Formula  Case  Theory  Remark  Bond dissociation energy at 0 K [eV]
AlH(SH) → Al(SH) + H (gas phase)  -  B2GP-PLYP-D3(BJ)//ωB97X-D3(BJ)  not checked against measurements  1.75
the gas-phase dissociation SiHFBr2 → SiHBr2 + F  -  PBE0-D3(BJ)//ωB97X-D3(BJ)  not checked against measurements  6.23
gas-phase dissociation NiCl2(NCMe) → NiCl2 + MeCN  NCMe: acetonitrile  PBE0-D3(BJ)//ωB97X-D3(BJ)  not checked against measurements  0.93
gas-phase dissociation 2-C4F6 → CF3CC + CF3  parent molecule: hexafluoro-2-butyne  ωB97M-V//ωB97X-D3(BJ)  not checked against measurements  5.50
gas-phase dissociation HfMe(OMe) → Hf(OMe) + CH3  -  ωB97M-V//ωB97X-D3(BJ)  not checked against measurements  2.93
the gas-phase dissociation ZrOF2 → ZrOF + F  -  B2GP-PLYP-D3(BJ)//ωB97X-D3(BJ)  not checked against measurements  6.46
loss of SH from Sc(SH)₃ to give Sc(SH)₂ in the gas phase  -  B2GP-PLYP-D3(BJ)//ωB97X-D3(BJ)  not checked against measurements  4.02
the gas-phase dissociation VO2(OH) → VO2 + OH  -  CCSD(T)//ωB97X-D3(BJ)  not checked against measurements; some of this molecule's thresholds have a large triples correction  4.89
gas-phase dissociation EtOH → C2H5 + OH  parent molecule: ethanol  ωB97M-V//ωB97X-D3(BJ)  not checked against measurements  3.96
CH₃Cl → CH₂Cl + H (gas phase)  -  ωB97M-V//ωB97X-D3(BJ)  not checked against measurements  4.19
gas-phase dissociation TiCl2(OMe)2 → TiCl2(OMe) + OCH3  -  PBE0-D3(BJ)//ωB97X-D3(BJ)  not checked against measurements  3.83
dissociation of gaseous BeBr into Be and Br atoms  -  r2SCAN-D4//ωB97X-D3(BJ)  not checked against measurements  3.62